DFT results

At the r²SCAN level, an O vacancy near the interface of SiO2 on the polar faces of Al0.25Ga0.75N (1.0 Å into the amorphous SiO2 from interface 1, the metal face, (0001), of Al0.25Ga0.75N against SiO2, at a site bonded to 1 Al + 1 Si) (remark: one site in one model; includes a wider rearrangement of the stack; the same calculation in HSE06 missed its lab check) shows a Fermi level position above the Al0.25Ga0.75N VBM where the stable charge state changes between +2 and 0 of 1.69 eV.